Q: What does BEEF-vdW give for a Cl substitutional on N (site 4 of 4) in Hf5TiN6 (space group P2/m, #10) (substituted fraction x = 1/12)?
A: The density of states within about 0.4 eV of the Fermi level is 0.357 states/eV per atom.

Q: What does DFT-PBEsol give for the (101) surface of PdNiSn4 (space group P4/mmm) (14.6 Å film)?
A: The surface energy is 0.68 J/m2.

Task: estimate the WC result for a (001)-oriented surface of CaAlF6 (space group Fm-3m, #225) (8.1-Å-thick slab) (remark: doubtful).
Answer: work function 9.40 eV

Task: estimate the DFT-PBEsol result for the (100) surface of CoAu8 (space group I4/mmm) (13.0 Å film) (remark: not the ground state).
Answer: net magnetic moment 0.20 μB/atom